Calculated properties

The reaction O-H* + TiCl4 → O-TiCl3* + HCl at a full inhibitor layer of acetic acid (bound by AcOH + OH* → C2H3O2* + H2O; 3.4 per nm²), less one molecule per cell, on amorphous SiO2 with 4.1 OH per nm² (1.45 nm² cell, gas at 10 Pa) was studied in transition-state theory on optB88-vdW//r2SCAN+rVV10 (remark: not checked against measurements; one patch of a glass that a learned potential made; the slab has a lower form; with estimated vibrations), where its Arrhenius activation energy of the reaction from the adsorbed state (250 °C) equals 0.84 eV, its log10 of the rate constant of the reaction from the adsorbed state in s⁻¹ (250 °C) equals 5.0, its log10 of the reverse rate constant in s⁻¹ (250 °C) equals 6.4, its Arrhenius activation energy of desorption of the gaseous product (250 °C) equals 0.44 eV, its log10 of the rate constant of desorption of the gaseous product in s⁻¹ (250 °C) equals 10.9 and its log10 of the reaction probability per collision (250 °C) equals -3.6.
The reaction C2H3O2* + H2O → AcOH + OH* at a full inhibitor layer of acetic acid (bound by AcOH + OH* → C2H3O2* + H2O; 5.4 per nm²) on a-Al2O3 (7.2 OH/nm²) (1.11 nm² cell, gas at 10 Pa) was studied in transition-state theory on optB88-vdW//r2SCAN+rVV10 (remark: r2SCAN+rVV10 missed its lab check on layers' densities and losses; a higher saddle may lie on the way; one patch of a glass that a learned potential made; the slab has a lower form; the top comes before the co-reactant splits; with estimated vibrations), where its Arrhenius activation energy of the reaction from the adsorbed state (250 °C) equals 1.37 eV, its log10 of the rate constant of the reaction from the adsorbed state in s⁻¹ (250 °C) equals -0.1, its log10 of the reverse rate constant in s⁻¹ (250 °C) equals 12.7 and its log10 of the reaction probability per collision (250 °C) equals -9.2.